First-principles data

Within PET-OMat-S (machine-learned potential), orthorhombic ZnCaBaAs2 (Cmc21) is found to have a GH of 26.59 GPa, an E_VRH of 65.72 GPa, a VRH Poisson's ratio of 0.236, a polycrystalline P-wave velocity of 4.017 km s⁻¹, a polycrystalline shear wave velocity of 2.362 km s⁻¹ and a Debye temperature from elastic constants of 258.7 K. Within PET-OMat-S (machine-learned potential), tetragonal Cr7Ta (I4/mmm) is found to have a GH of 97.69 GPa, an E_VRH of 254.1 GPa, an elastic constant C11 of 333.7 GPa, an elastic constant C12 of 180.3 GPa, an elastic constant C13 of 125.7 GPa and an elastic constant C33 of 382.2 GPa. hexagonal Ga6Zr2Sc (P6/mmm) was studied in PET-OMat-S (machine-learned potential) (remark: doubtful: it relaxed to a cell whose proportions differ from the given one's by over 8%), where its GH equals 38.20 GPa, its E_VRH equals 100.6 GPa, its elastic constant C11 equals 165.6 GPa, its elastic constant C12 equals 69.67 GPa, its elastic constant C13 equals 82.57 GPa and its elastic constant C33 equals 84.44 GPa. Within PET-OMat-S (machine-learned potential), tetragonal Nb2TaC3 (P4/nmm) is found to have a GH of 161.6 GPa, an E_VRH of 409.9 GPa, an elastic constant C11 of 502.4 GPa, an elastic constant C12 of 245.3 GPa, an elastic constant C13 of 138.1 GPa and an elastic constant C33 of 603.0 GPa. rhombohedral CdSc2O4 (R3m) was studied in MACE-MPA-0 (machine-learned potential), where its GH equals 37.56 GPa, its E_VRH equals 103.1 GPa, its elastic constant C11 equals 203.6 GPa, its elastic constant C12 equals 126.0 GPa, its elastic constant C13 equals 86.19 GPa and its elastic constant C33 equals 205.9 GPa. Within PET-OMAD-S (machine-learned potential), tetragonal ordered AgAl0.5Ga0.5S2 (I-4) is found to have a GH of 19.37 GPa, an E_VRH of 53.21 GPa, an elastic constant C11 of 89.56 GPa, an elastic constant C12 of 65.05 GPa, an elastic constant C13 of 59.95 GPa and an elastic constant C33 of 82.50 GPa. Within MACE-MPA-0 (machine-learned potential), monoclinic MgLiCsS2 (C2/m) is found to have a GH of 16.01 GPa, an E_VRH of 39.05 GPa, a VRH Poisson's ratio of 0.220, a polycrystalline P-wave velocity of 3.930 km s⁻¹, a polycrystalline shear wave velocity of 2.355 km s⁻¹ and a Debye temperature from elastic constants of 260.9 K. cubic SnFeMnV (F-43m) was studied in PET-OMat-S (machine-learned potential), where its GH equals 89.73 GPa, its E_VRH equals 234.1 GPa, its elastic constant C11 equals 311.9 GPa, its elastic constant C12 equals 143.4 GPa, its elastic constant C44 equals 93.60 GPa and its VRH Poisson's ratio equals 0.304.